First-principles data

C2 O4 Sn1 (C2/c, No. 15), (11-1) surface plane, terminated by SnO over O, from the bulk band edges by r2SCAN+rVV10 => ionization energy 6.13 eV
Hf1 Se3 (Cmcm, No. 63), (010) surface plane, terminated by 2 Se over Hf, from the bulk band edges by HSE06 => ionization energy 5.67 eV
Co3Sb4O6F6 (R3), (02-21) surface, ending in half a plane of O2F2 over Sb, from the bulk band edges by HSE06 => ionization energy 6.71 eV
6H-Ba3YRu2O9, (0001) surface plane, terminated by half a plane of Y over 3 O, from the bulk band edges by HSE06 => ionization energy 2.69 eV
Mg1 O2 V1 (R-3m, No. 166), (10-14) surface plane, terminated by Mg1 O2 V1 over Mg1 O2 V1, from the bulk band edges by r2SCAN+U => ionization energy 2.23 eV
Br9 Cs3 In2 (P6_3/mmc, No. 194), (0001) surface plane, terminated by Cs over 3 Br, from the bulk band edges by r2SCAN+rVV10 => ionization energy 6.56 eV
Sr4Hf3SnO12 (P-1), (010) surface, ending in 2 O over Sr2HfSnO2, from the bulk band edges by r2SCAN => ionization energy 6.72 eV
Al1 H6 La1 (R-3m, No. 166), (01-12) surface plane, terminated by H over 2 H, from the bulk band edges by r2SCAN => ionization energy 5.77 eV
Ba2 Se3 Zn1 (Pnma, No. 62), (001) surface plane, terminated by Ba over Se, from the bulk band edges by HSE06 => ionization energy 4.56 eV
α-La2S3, (201) surface plane, terminated by La (out of LaS) over half a plane of S, S (out of LaS), S, La (out of LaS), S, half a plane of S, S (out of LaS) and 4 La, from the bulk band edges by HSE06 => ionization energy 5.50 eV
In3 Ru1 (P4_2/mnm, No. 136), (001) surface plane, terminated by half a plane of In over RuIn, from the bulk band edges by HSE06 => ionization energy 4.45 eV
La(H2PO2)3·H2O (P-1, No. 2), (010) surface plane, terminated by half a plane of H over O, from the bulk band edges by r2SCAN+rVV10 => ionization energy 7.83 eV
Ba4B2ON4 (Cmce), (100) surface, ending in Ba over BN2, from the bulk band edges by HSE06 => ionization energy 3.51 eV
Ba1 Rb1 S4 Ta1 (Pnma, No. 62), (001) surface plane, terminated by Ba over 2 S, from the bulk band edges by HSE06 => ionization energy 5.34 eV
C18H12CuKN2O2 (P-1, No. 2), (001) surface plane, terminated by H (out of CH) over H, H (out of CH), C, C, C, C (out of CH), 2 H, C, C (out of CH) and CH, from the bulk band edges by HSE06 => ionization energy 4.40 eV
N1 Na5 O4 W1 (Cmc2_1, No. 36), (110) surface plane, terminated by half a plane of Na over N, O, half a plane of Na and NaWO, from the bulk band edges by HSE06 => ionization energy 4.83 eV
Cs1 K1 Mo3 O10 (P-1, No. 2), (010) surface plane, terminated by K over O, from the bulk band edges by r2SCAN => ionization energy 6.44 eV
BaMg2Sb2 (I4/mmm), (103) surface, ending in Mg over Sb, from the bulk band edges by r2SCAN+rVV10 => ionization energy 3.81 eV
half-Heusler ThPtSn, (100) surface plane, terminated by ThSn over Pt, from the bulk band edges by r2SCAN => ionization energy 3.85 eV
Cl6 Ho1 Na3 (P2_1/c, No. 14), (001) surface plane, terminated by NaCl over Cl, from the bulk band edges by r2SCAN+rVV10 (remark: 4f levels left out) => ionization energy 7.54 eV
Br3 Ni1 Rb1 (P6_3/mmc, No. 194), (21-30) surface plane, terminated by half a plane of Ni over 2 Br, from the bulk band edges by r2SCAN+U+rVV10 => ionization energy 6.45 eV
Ba7 O24 Sr1 Ti8 (I4mm, No. 107), (110) surface plane, terminated by half a plane of O over Ba4Ti4O4, from the bulk band edges by HSE06 => ionization energy 7.11 eV
half-Heusler ScPtSb, (100) surface plane, terminated by Pt over ScSb, from the bulk band edges by r2SCAN => ionization energy 4.26 eV
C6H12N2O6P2Zn2 (P2_1/c, No. 14), (011) surface plane, terminated by half a plane of C over ONH3, from the bulk band edges by r2SCAN+rVV10 => ionization energy 5.65 eV
2H-VS2, (0001) surface plane, terminated by S over V, from the bulk band edges by HSE06 => ionization energy 6.45 eV
S4 Y2 Zn1 (Pnma, No. 62), (110) surface plane, terminated by 2 S over ZnS2, from the bulk band edges by r2SCAN => ionization energy 6.66 eV
F6 Mg1 Sn1 (R-3, No. 148), (01-12) surface plane, terminated by half a plane of F over 2 F and MgSn, from the bulk band edges by HSE06 => ionization energy 12.58 eV
C4H6O7Sr (P2_1, No. 4), (001) surface plane, terminated by H (out of HO) over half a plane of O, H, Sr, half a plane of O, O (out of HO) and O, from the bulk band edges by r2SCAN+rVV10 => ionization energy 5.80 eV
F2 H1 Na1 (Pnnm, No. 58), (001) surface plane, terminated by F2 H1 Na1 over F2 H1 Na1, from the bulk band edges by HSE06 => ionization energy 9.80 eV
Cr1 O4 W1 (Cmmm, No. 65), (111) surface plane, terminated by 2 O over CrW, from the bulk band edges by r2SCAN+U => ionization energy 5.45 eV
CaYCuSe2S (Cmcm), (001) surface, ending in half a plane of CaCuS over Se, from the bulk band edges by r2SCAN => ionization energy 4.94 eV
Al4 Cd1 O7 (C2/c, No. 15), (111) surface plane, terminated by Cd over Al, from the bulk band edges by r2SCAN => ionization energy 7.88 eV